First-principles data

[SevenNet-l3i5 (machine-learned potential)] GaCo3Ti2 (space group R-3m): elastic stiffness c44 = 44.67 GPa, Hill-averaged Poisson ratio = 0.348, longitudinal acoustic velocity (polycrystalline average) = 5.897 km/s, isotropic aggregate VS = 2.845 km/s, Debye temperature derived from elastic moduli = 406.1 K
[PET-OMat-S (machine-learned potential)] Pd6MnTa (space group P-6m2): elastic stiffness c44 = 54.25 GPa, Hill-averaged Poisson ratio = 0.279, longitudinal acoustic velocity (polycrystalline average) = 4.415 km/s, isotropic aggregate VS = 2.443 km/s, Debye temperature derived from elastic moduli = 327.1 K